Computed values

optB88-vdW//rev-vdW-DF2 predicts that SiH3SiHSiH3 adsorbed on Si-terminated tetragonal WSi2(112) precovered with 14.5 Si per nm² (1.24 nm² cell) (remark: the same calculation in rev-vdW-DF2 missed its lab check on clean surfaces; an adsorbed state may be short-lived; the search may have missed a lower arrangement of the layer) has a formation energy (reference species: SiH4(g), H2(g)) of -1.21 eV and a ΔΔE_ads vs. clean surface (positive = weaker binding) of -0.05 eV.

optB88-vdW//rev-vdW-DF2 predicts that Rh(CH2CHCHCH2)Cp adsorbed on Rh(100) (remark: the same calculation in rev-vdW-DF2 missed its lab check; an adsorbate's ring lies on the surface, and has nearly left its metal) has a formation energy (against Rh(CH2CHCHCH2)Cp(g)) of -3.82 eV and an E_f [reference phases: Rh(s), CH4(g), H2(g)] of 7.08 eV.

rev-vdW-DF2 gives Ni(CH3N(CH3)CH2C(CH3)O)* on Al-terminated Ni2Al3(10-11) (remark: this method missed its lab check) an E_f [Ni(s)/CH4(g)/H2O(g)/NH3(g)/H2(g) references] of 2.48 eV.

r2SCAN gives interstitial H near the interface of SiO2 on Si(110) (4.4 Å into the amorphous SiO2 from interface 1, bonded to 1 O at charge +1, bonded to 1 Si at charge -1, Fermi level at the VBM of Si, against H2 molecules) (remark: one site in one model; not checked against measurements) a ΔEf, charge state 0 of 2.26 eV.

optB88-vdW//rev-vdW-DF2 predicts that OOH adsorbed on the MeCp-precovered Ir(111) surface (1.9 MeCp/nm²) (1.61 nm² surface supercell) (remark: the same calculation in rev-vdW-DF2 missed its lab check on clean surfaces; an adsorbed state may be short-lived) has a formation energy (reference species: H2O(g), H2(g)) of 2.80 eV.

r2SCAN+rVV10//rev-vdW-DF2 gives SiHCl2 on silicon-terminated tetragonal MoSi2(112) with a pre-existing C6H6 coverage of 1.8 per nm² (1.65 nm² surface supercell) (remark: the same calculation in rev-vdW-DF2 missed its lab check on clean surfaces) a formation energy w.r.t. HCl(g) + SiH4(g) + H2(g) of -2.67 eV.

optB88-vdW//rev-vdW-DF2 predicts that atomic N adsorbed on Ru(0001) precovered with 2.9 PF3 per nm² (1.02 nm² cell) (remark: the same calculation in rev-vdW-DF2 missed its lab check on clean surfaces) has a formation energy (reference species: NH3(g), H2(g)) of -0.31 eV and a ΔΔE_ads vs. clean surface (positive = weaker binding) of 0.06 eV.

rev-vdW-DF2 predicts that MoP(PF3)3 on Mo/N-terminated β-Mo2N(001) (remark: this method missed its lab check; some starts fell apart, so it may be short-lived) has an E_f (vs. Mo(s), HF(g), PH3(g), H2(g)) of -9.77 eV.

r2SCAN gives interstitial H near the interface of HfO2 on Ga-terminated GaAs(001) (0.1 Å into the amorphous HfO2 from interface 2, the lower cation-terminated (001) face of GaAs against HfO2, bonded to 1 O at charge +1, bonded to 1 Ga + 1 Hf at charge -1, Fermi level at the VBM of GaAs, against H2 molecules) (remark: one site in one model; the H stays a proton, with its electrons on the stack's own atoms; not checked against measurements) a ΔEf, charge state 0 of 1.25 eV.

HISS gives N on O's site near the interface of amorphous Al2O3 on amorphous In3GaZn2O8 (6.9 Å into the amorphous In3GaZn2O8 from interface 1, at a site bonded to 1 Ga + 1 In + 2 Zn, Fermi level at the VBM of amorphous In3GaZn2O8, against N2 molecules and O2 molecules) (remark: one site in one model; includes a wider rearrangement of the stack; not converged with the cell's size; its depth differs with its charge; not checked against measurements) a ΔEf, charge state +4 of -4.59 eV.

RPBE//rev-vdW-DF2 gives Al(CH3)2 adsorbate on NiAl(100), Al-terminated (remark: the same calculation in rev-vdW-DF2 missed its lab check) an E_f [reference phases: Al(s), CH4(g), H2(g)] of 0.59 eV.

r2SCAN gives O_i near the a-HfO2/a-In3GaZn2O8 interface (4.3 Å into the amorphous In3GaZn2O8 from interface 2, bonded to 2 In + 2 Zn at charge +2, bonded to 3 In + 1 Zn at charge -2, Fermi level at the VBM of amorphous In3GaZn2O8, against O2 molecules) (remark: one site in one model; the defect moves or rebonds away from this site; not checked against measurements) a ΔEf, charge state +1 of 0.53 eV.

optB88-vdW//rev-vdW-DF2 predicts that Ir(CH2CCH2) adsorbed on silicon-terminated IrSi(011) (lattice axes b < a < c) with a precoverage of 16.5 Si per nm² (1.57 nm² surface supercell) (remark: the same calculation in rev-vdW-DF2 missed its lab check on clean surfaces; the surface itself rearranges) has an E_f [reference phases: Ir(s), CH4(g), H2(g)] of 2.31 eV and a ΔΔE_ads vs. clean surface (positive = weaker binding) of -1.13 eV.

HSE06 predicts that interstitial O in amorphous InGaZnO4 (at a site where it rests at charge 0 as a peroxide ion, with O bonded to Ga at 2.00 Å, Zn at 2.28 Å, and O bonded to Ga at 1.93 Å, Zn at 2.14 Å, In at 2.43 Å, Fermi level at the conduction band minimum, against ½O2) (remark: a learned potential made the glass; not checked against measurements, and a related check on crystals missed; one site in one model) has a ΔEf (charge -2) of -1.23 eV.

r2SCAN+rVV10//rev-vdW-DF2 gives H* on Si-terminated NiSi2(111) with Cl preadsorbed at a coverage of 9.5 nm⁻² (1.15 nm² surface supercell) (remark: the same calculation in rev-vdW-DF2 missed its lab check on clean surfaces; the surface itself rearranges) an energy of formation from H2(g) of -0.19 eV and a ΔΔE_ads vs. clean surface (positive = weaker binding) of 0.23 eV.

HSE06 gives O_i near the a-HfO2/a-InGa3Zn2O8 interface (0.7 Å into a-HfO2 from interface 1, q = +2: 1 O neighbors, q = -2: 2 Hf + 2 Zn neighbors, EF = E_VBM(a-InGa3Zn2O8), O2 molecule reference) (remark: one site in one model; includes a wider rearrangement of the stack; not checked against measurements) a ΔEf, charge state -1 of 3.10 eV and a ΔEf, charge state -2 of 4.64 eV.